Computed values

gaseous SiF2BrI⁻, doublet, anion of: bromodifluoroiodosilane; ωB97X-D3(BJ); zero-point energy correction: 0.190 eV; lowest harmonic vibrational frequency: 78 cm⁻¹; ω<sub>max</sub> (harmonic): 844 cm⁻¹
first intermediate in the aqueous cleavage of the Si-O bond of SiF2-O in the ring SiF2O(SiH2O)3 (a cluster model of SiO2) by water, 3 further explicit waters, in pure water, associative path; at this point: adduct; B3LYP-D4/C-PCM; silicon–oxygen separation along the bond to the leaving group: 1.648 Å
gas-phase reaction MoOF4 + Si(NH2)(OSiH3)3 → Mo(OSi(OSiH3)3)(NH2)F4, second reactant: a molecular model of an amino group on oxide; surface modeled: silicon oxynitride; ωB97M-V//ωB97X-D3(BJ) (remark: not checked against measurements); H(TS) − H(separated reactants) at 298 K on the singlet (S = 0) surface: 86.7 kJ/mol
OH-terminated amorphous Ta<sub>2</sub>O<sub>5</sub> (4.7 OH/nm²), reaction O-H* + AlMe2Cl → O-AlMeCl* + CH4 (first ligand exchange), 1.27 nm² surface cell; rev-vdW-DF2//r²SCAN+rVV10 (remark: not checked against measurements; includes a rearrangement after desorption; one patch of a glass that a learned potential made); ΔE<sub>des</sub> of the gaseous product: -0.65 eV
SiF<sub>2</sub>N(CH<sub>3</sub>)<sub>2</sub>* → N(CH<sub>3</sub>)<sub>2</sub>* + SiF<sub>2</sub>* on Ni/Si-terminated NiSi(111); r²SCAN+rVV10//rev-vdW-DF2 (remark: not checked against measurements); reaction energy with each species adsorbed separately: 0.29 eV
InMe3 adsorbed on hydroxylated monoclinic HfO2(-111), with 2.3 terminal OH, 2.3 bridging OH and 2.3 H2O per nm², coverage 0.76 per nm², intact; r²SCAN+rVV10 (remark: a bond of the surface opens); shortest bond from adsorbate In to surface O: 2.27 Å; largest change in indium-carbon bond length on adsorption: 0.050 Å
α-cristobalite SiO2(101) with 2.4 OSiMe3 and 2.4 OH per nm², surface Si atom (bonded to O and 2 C, and to O of the adsorbate; 1.4 Å below the adsorbate-free surface's top heavy atom) beside reacted RuO4 (turned into CH3O4Ru (with CH3 from the slab, on Si)), coverage 0.61 per nm²; r²SCAN on r²SCAN+rVV10 geometries (remark: one of several forms of this termination; other products may be lower); Bader effective charge of silicon in the ground state: 2.99 e; atoms-in-molecules (AIM) charge on Si with the core vacancy present and its charge counted: 2.56 e
substitutional Ta at a top-layer Si site of the Si-terminated NiSi<sub>2</sub>(111) surface, optimized geometry has Ta off its nominal site; BEEF-vdW on rescaled rev-vdW-DF2 geometries (remark: the same calculation in rev-vdW-DF2 missed its lab check on pure metals); formation energy of substitutional Ta on the Si site (referenced to the elemental solids): 0.57 eV; impurity segregation energy, E(this site) − E(same site type 4.6 Å deep): -0.24 eV
SiBr<sub>2</sub>Cl<sub>2</sub>(ads) on HfSi(210) (Si-term., b < c < a); r²SCAN+rVV10//rev-vdW-DF2 (remark: the same calculation in rev-vdW-DF2 missed its lab check); chemisorption or physisorption energy (negative if bound): -0.84 eV; formation energy referenced to gas-phase HCl, SiH<sub>4</sub>, HBr and H<sub>2</sub>: -4.06 eV
neutral Zn atom interacting with a neutral Sr atom in vacuum, lowest electronic state found, relative to the separated-atom limit; scalar-relativistic MP2 (remark: not checked against measurements); interaction energy at a separation of 0.9 Å: 199.8 eV; interaction energy at a separation of 1 Å: 127.5 eV; interaction energy at a separation of 1.1 Å: 83.78 eV; interaction energy at a separation of 1.2 Å: 56.25 eV; interaction energy at a separation of 1.8 Å: 8.329 eV; interaction energy at a separation of 2 Å: 5.054 eV
gaseous AlCpCl2; PBE0-D3(BJ); shortest Al-C bond in the coordination sphere of the central atom: 2.206 Å; longest Al-C bond length, centre to ligand: 2.225 Å; R(Al-Cl), central atom-ligand: 2.119 Å; intrinsic atomic orbital (IAO) charge of the central Al atom: 1.11 e; net Bader charge on the Al center: 2.42 e
perovskite SrTiO3 with 1 Ti for Sr and 1 Sr vacancy in 4 formula units, lowest arrangement found, stress-free, space group P1, pseudocubic axes a ≤ b ≤ c; r²SCAN+rVV10 (remark: not checked against measurements; from finite fields, so perhaps 2-3% low); electronic contribution to the permittivity along a: 4.95; electronic dielectric constant ε<sub>∞</sub> along b: 4.90; high-frequency relative permittivity parallel to the c axis: 4.59
gas-phase reaction PbF → Pb + F; a collision-limit estimate on ωB97M(2)//PBE0-D3(BJ) (remark: not checked against measurements; spin-orbit coupling is treated only roughly); maximum possible log10 k∞ at 200 °C, k∞ in s⁻¹: -28.6; maximum possible log10 k∞ at 300 °C, k∞ in s⁻¹: -21.1; maximum possible log10 k∞ at 400 °C, k∞ in s⁻¹: -15.8
ordered Hf<sub>0.5</sub>Zr<sub>0.5</sub>O<sub>2</sub> (space group #65), Ge<sub>Zr</sub>; DFT-HSE06 (remark: the host's gap may be too narrow); E(0/2-) - E<sub>VBM</sub>: 3.98 eV; E<sub>CBM</sub> - E(0/2-): 1.34 eV
the reaction CH3NCH2* → CH3NCH* + H* on Si/Ti-terminated C54-TiSi2(131) (axes a < b < c); harmonic transition-state theory on optB88-vdW//rev-vdW-DF2 (remark: the same calculation in rev-vdW-DF2 missed its lab check on barriers); log10(k<sub>f</sub>/s⁻¹) at 200 °C: 8.0; log10(k<sub>f</sub>/s⁻¹) at 300 °C: 9.0; log10(k<sub>f</sub>/s⁻¹) at 400 °C: 9.7; log10 of the reverse rate constant in s⁻¹ at 300 °C, per site at unit coverages: 9.0; log10 γ at 300 °C, γ = reaction probability per gas-surface collision: 0.0
amorphous Si3N4 with 4.3 NH2 and 4.3 NH per nm², MoO2Cl2 adsorbed on a full inhibitor layer of butylamine (bound by BuNH2 → C4H11N*; 1.7 per nm²), less one molecule per cell,, 1.16 nm² cell; rev-vdW-DF2//r²SCAN+rVV10 (remark: not checked against measurements; one patch of a glass that a learned potential made; the slab has a lower form); ΔE<sub>ads</sub> for the molecularly adsorbed state (negative = stable): -1.48 eV